Simulation summary

Within scalar-relativistic Hartree-Fock, an isolated neutral H–Sn atom pair (lowest-energy electronic solution found, vs. two non-interacting atoms) (remark: not checked against measurements) is found to have an interaction energy (0.6 Å apart) of 68.06 eV, an interaction energy (0.7 Å apart) of 41.94 eV, an interaction energy (0.8 Å apart) of 26.56 eV, an interaction energy (0.9 Å apart) of 16.79 eV, an interaction energy (1 Å apart) of 10.27 eV and an interaction energy (1.1 Å apart) of 5.778 eV. Within HSE06 on r²SCAN geometries, an O atom (neighbours Zn at 1.90 Å (which has 5 O), Zn at 1.96 Å (4 O), In at 2.11 Å (6 O), In at 2.33 Å (5 O); 2.55 Å from the defect) at an O vacancy holding two H (charge 0; as two H on metals; the missing O was bonded to 1 In, 2 Ga and 1 Zn; nearest metals Zn at 1.9 Å, Ga at 2.0 Å, In at 2.2 Å, Ga at 3.0 Å and Ga at 3.2 Å) in amorphous oxide with a metal composition of In:Ga:Zn = 1:2:1 (remark: such values missed their lab check; a learned potential made the glass; includes a lasting rearrangement of the glass) is found to have a quadrupole coupling C_Q of ¹⁷O of 2.01 MHz and a field-gradient asymmetry η of 0.77. dissociative electron attachment to gas-phase IrOI2 yielding IrI2⁻ + O was studied in B2GP-PLYP-D3(BJ)//ωB97X-D3(BJ) (remark: not checked against measurements; includes a large, rough spin-orbit shift), where its thermochemical threshold energy at 0 K equals 1.54 eV. Within r²SCAN, N on Si's site next to a vacancy of Si in diamond cubic Si in Fd-3m (in its lowest form at each charge) is found to have a lowest principal value of the elastic dipole (positive if it expands the crystal) (charge +1, Fermi level at the valence band top) of -26.0 eV, a middle principal value of the elastic dipole (positive if it expands the crystal) (charge +1, Fermi level at the valence band top) of -26.0 eV and a highest principal value of the elastic dipole (positive if it expands the crystal) (charge +1, Fermi level at the valence band top) of 1.3 eV. Within PBEsol (partly with r²SCAN force constants) + T-matrix, manganese at the silicon position in 3C-silicon carbide (q = +1, 2 unpaired spins) (remark: not checked against measurements; the defect's scattering is probably a little low; a weak resonance can come from the cell's size; leaves out scattering by the defect's spin or reorientation; from a small supercell, whose images affect the defect strongly) is found to have a resonant phonon-scattering frequency of 6.4 THz. Within transition-state theory on rev-vdW-DF2//r²SCAN+rVV10 (no better than guessing on published processes), the initial uptake of MoCl5 after the inhibitor iodoethane (100 Pa; a layer with a one-molecule gap in each cell wherever it stays) on pristine W(110) compared with an amorphous Si3N4 surface carrying 4.3 NH2 and 4.3 NH groups per nm² (precursor partial pressure 10 Pa) (remark: this method missed its lab check on sticking probabilities; first steps on ideal surfaces, not a film's selectivity; one patch of a glass that a learned potential made; the slab has a lower form; this approach missed its lab check on selectivity; uptake on Si3N4 may be too high; uptake on W(110) may be too high) is found to have a log10 of the uptake rate on W(110) over that on Si3N4 (250 °C) of 0.0 and a log10 of the uptake rate on W(110) over that on Si3N4 (400 °C) of 0.5. Within PBE0-D3(BJ)/SMD//B3LYP-D4 with 12 explicit outer waters, the reaction [TiCl3(OH)(H2O)2](aq) ⇌ [TiOCl3(H2O)2]⁻(aq) + H⁺(aq) (remark: the same calculation in ωB97M-V/SMD missed its lab check; the method's mean absolute error on like measurements is 2.2 log units) is found to have a pKa at 25 °C of 1.0. A substitutional bismuth impurity in diamond-cubic germanium (net charge +1 e) was studied in r²SCAN, where its displacement of Bi from the lattice site equals 0.00 Å.